We ran r2SCAN+rVV10 on a P6$_{3}$/mcm Nb$_{5}$N$_{6}$(0001)/Pnnm OsAs$_{2}$(010) stack (remark: this method failed a lab check: work of separation) and found that its interface separation energy is 1.93 J/m². When Fm-3m TiN(100) on P63/mmc ZrNi3(10-10) is calculated with r2SCAN+rVV10, the interface separation energy is 2.57 J/m², the shortest film–substrate distance is 1.92 Å and the Φ(TiN) − Φ(ZrNi$_{3}$) is -2.08 eV. We ran r2SCAN+rVV10 on a Pm$\bar{3}$m NdZn(110)/Fm$\bar{3}$m PbSe(110) stack (remark: this method failed a lab check: work of separation) and found that its interface separation energy is 1.56 J/m². When Pd(111) on NaF(001) (rock salt structure) is calculated with r2SCAN+rVV10 (remark: this method failed a lab check: a work of adhesion's change between two substrates), the work of interfacial separation per unit area is 0.50 J/m², the W$_{ad}$ (capped at 2γ_metal) is 0.50 J/m² and the contact angle (CA) is 137 deg. When a Fd$\bar{3}$m YRh$_{2}$(110)/Pnma LaGaO$_{3}$(001) stack is calculated with r2SCAN+rVV10 (remark: this method failed a lab check: work of separation), the interface separation energy is 2.88 J/m². We ran r2SCAN+rVV10 on a Cmcm VB(001)/Pm$\bar{3}$m ScRh$_{3}$(100) stack and found that its interface separation energy is 5.52 J/m², its shortest film–substrate distance is 2.05 Å and its Φ(VB) − Φ(ScRh$_{3}$) is -0.90 eV. We ran r2SCAN+rVV10 on a P4$_{2}$/mnm GeO$_{2}$(100)/P6$_{3}$/mmc MoSe$_{2}$(0001) stack and found that its interface separation energy is 0.32 J/m², its shortest film–substrate distance is 3.15 Å and its interfacial dipole shift is 0.48 eV. We ran r2SCAN+rVV10 on a P$\bar{4}$m2 CdZnTe$_{2}$(001) [zincblende (100)]/I4/mcm Ba$_{3}$TiS$_{5}$(001) stack and found that its interface separation energy is 0.83 J/m², its shortest film–substrate distance is 2.16 Å and its interfacial dipole shift is 1.02 eV. When Li(110) on MoN(10−11) (δ-MoN structure) is calculated with r2SCAN+rVV10 (remark: this method failed its lab check), the work of interfacial separation per unit area is 2.50 J/m², the W$_{ad}$ (capped at 2γ_metal) is 1.10 J/m² and the contact angle (CA) is 0 deg. When an I4/mcm Ta$_{2}$Si(112)/P4/nmm ZrSiSe(001) stack is calculated with r2SCAN+rVV10, the interface separation energy is 1.57 J/m², the shortest film–substrate distance is 2.49 Å and the Φ(Ta$_{2}$Si) − Φ(ZrSiSe) is -1.16 eV. We ran r2SCAN+rVV10 on Cmcm ZrSi2(021) on P21/m ZrSe3(001) (remark: this method failed a lab check: work of separation) and found that its interface separation energy is 0.74 J/m². When P41212 SiO2(001) on Cmc21 K2S3(010) is calculated with r2SCAN+rVV10, the interface separation energy is 0.66 J/m², the shortest film–substrate distance is 2.15 Å and the interfacial dipole shift is 0.19 eV. When a F$\bar{4}$3m CdSe(110)/I4$_{1}$/amd ScVO$_{4}$(100) stack is calculated with r2SCAN+rVV10, the interface separation energy is 0.58 J/m², the shortest film–substrate distance is 2.37 Å and the interfacial dipole shift is -0.07 eV. When P42/mnm MoO2(100) on R-3m CuInO2(11-20) is calculated with r2SCAN+rVV10 (remark: this method failed a lab check: work of separation), the interface separation energy is 1.18 J/m². We ran r2SCAN+rVV10 on the In(101)/paratellurite-structured TeO$_{2}$(100) interface (remark: this method failed its lab check) and found that its work of interfacial separation per unit area is 0.57 J/m², its W$_{ad}$ (capped at 2γ_metal) is 0.57 J/m² and its contact angle (CA) is 84 deg. When a P6$_{3}$/mmc GaS(0001)/C2/m HgCdO$_{2}$(100) stack is calculated with r2SCAN+rVV10, the interface separation energy is 0.41 J/m², the shortest film–substrate distance is 3.05 Å and the interfacial dipole shift is -0.14 eV.